{"compound": "Sr5Pb3F (strontium lead fluoride)", "space_group": "Fmmm", "system": "F-site P (P_F), 1-in-4 replacement", "method": "r²SCAN", "remark": "doubtful: a label or description may not fit the structure that was computed", "mean distance from the doped site to its 4 nearest neighbours [Å]": 2.883}
{"compound": "TbFe2Si2", "space_group": "I4/mmm", "method": "GGA-PBEsol", "remark": "not the ground state", "density of states within about 0.4 eV of the Fermi level [states/eV per atom]": 1.799, "spin polarisation near the Fermi level [%]": -56.69, "largest spin moment on one atom [μB]": 5.968}
{"compound": "PtPd9Ag2 intermetallic", "space_group": "P4/mmm", "system": "Ag-site Cd (Cd_Ag), 1-in-4 replacement", "method": "vdW-DF3-opt2", "density of states within about 0.4 eV of the Fermi level [states/eV per atom]": 1.308}
{"compound": "Hf6CuZn5 intermetallic", "space_group": "C2/m", "system": "Zn-site Au (Au_Zn) (site 1 of 3), 1-in-10 replacement", "method": "mBEEF", "density of states within about 0.4 eV of the Fermi level [states/eV per atom]": 0.656}
{"compound": "Fe2Ni3Cu intermetallic", "space_group": "P4/mmm", "system": "(110) face, 3.5 Å slab", "method": "r²SCAN", "surface energy [J/m²]": 2.32}
{"compound": "In3Al3N4As2", "space_group": "Cm", "method": "r2SCAN+D4", "density of states within about 0.4 eV of the Fermi level [states/eV per atom]": 0.072}
{"compound": "Ni2PTe2", "space_group": "P63/mmc", "system": "Ni-site Pt (Pt_Ni), 1-in-12 replacement", "method": "r2SCAN+D3(BJ)", "density of states within about 0.4 eV of the Fermi level [states/eV per atom]": 0.515}
{"compound": "CsKSb3 (cesium potassium antimonide)", "space_group": "Fmmm", "system": "neutral native Sb interstitial (Sb_i), pure-element reservoirs, 30-atom supercell", "method": "r²SCAN", "formation energy [eV]": 0.86}
{"compound": "RhNiCu2 intermetallic", "space_group": "I-4m2", "method": "r²SCAN", "magnetic moment [μB per atom]": 0.35}
{"compound": "Hg5S3Se2", "space_group": "C2", "system": "(100) surface, 18.9 Å film", "method": "GGA-PBEsol", "surface energy [J/m²]": 0.32}
{"compound": "KI2 (potassium iodide)", "space_group": "C2/m", "method": "GGA-PBEsol", "density [g/cm³]": 3.218, "mean distance to the nearest neighbour [Å]": 3.195, "lattice constant a [Å]": 9.395, "lattice constant c [Å]": 13.30, "mean distance from I to its nearest neighbour [Å]": 3.071}
{"compound": "YCo4Sn2Ge4 (yttrium cobalt tin germanide)", "space_group": "I-42m", "system": "(001) face, 12.5 Å slab", "method": "SevenNet-l3i5 (machine-learned potential)", "surface energy [J/m²]": 0.77}
{"compound": "RbScHgBr6 (rubidium scandium mercury bromide)", "space_group": "P312", "system": "neutral vacancy on the Br sublattice (V_Br), pure-element reservoirs, 27-atom supercell", "method": "DFT-LDA", "remark": "doubtful: it includes the strain energy of another functional's geometry", "formation energy [eV]": 3.18}
{"compound": "TlInF3", "space_group": "I4/mmm", "system": "(100) surface, 8.6 Å film", "method": "HSEsol", "electron affinity [eV]": 2.66}
{"compound": "ZrCoGe (zirconium cobalt germanide)", "space_group": "P4/nmm", "system": "(100) face, 7.6 Å slab", "method": "MS0", "remark": "doubtful: it includes the strain energy of another functional's geometry", "surface energy [J/m²]": 2.22}
{"compound": "Ti2Cl3Br3", "space_group": "P-62m", "method": "r2SCAN+D3(BJ)", "lattice constant a [Å]": 6.424, "lattice constant c [Å]": 5.829}
{"compound": "Ba3Ga2Si4", "space_group": "C2/m", "system": "Cu substituting for Ga, 1 in 6", "method": "HISS", "density of states within about 0.4 eV of the Fermi level [states/eV per atom]": 0.328}
{"compound": "D03 Fe3Ge", "system": "Fe-site Cd (Cd_Fe) (next to 8 Fe), 1-in-24 replacement", "method": "GGA-PBEsol", "lattice constant a [Å]": 5.670, "mean distance from the doped site to its 8 nearest neighbours [Å]": 2.524, "change in volume per atom [%]": 2.017}
{"compound": "BaPd2Ga intermetallic", "space_group": "R-3m", "system": "(10-10) face, 7.6 Å slab", "method": "r²SCAN", "mean distance to the nearest neighbour [Å]": 2.668, "distance between the film's outermost nuclei [Å]": 6.205, "shortest distance between two atoms [Å]": 2.437}
{"compound": "Ir2CuO6 (iridium copper oxide)", "space_group": "P42/mnm", "method": "HSE", "density of states within about 0.4 eV of the Fermi level [states/eV per atom]": 0.360}
{"compound": "BaSrY2F10 (barium strontium yttrium fluoride)", "space_group": "C2/m", "method": "r²SCAN", "remark": "doubtful", "hole mass (harmonic mean over directions) [m_e]": 2.643}
{"compound": "MgCdZn2O4 (magnesium cadmium zinc oxide)", "space_group": "P2/m", "system": "neutral vacancy on the O sublattice (V_O) (next to 1 Cd, 2 Mg and 3 Zn), pure-element reservoirs, 32-atom supercell", "method": "GGA-PBEsol", "formation energy [eV]": 4.00}
{"compound": "PtPd2Au intermetallic", "space_group": "C2/m", "system": "(11-20) face, 8.3 Å slab", "method": "HSE", "work function [eV]": 5.05}
{"compound": "Ag2WSe4 (silver tungsten selenide)", "space_group": "I-42m", "system": "ultrathin sheet, thickness of 2 layers", "method": "HISS", "ionization energy [eV]": 5.90}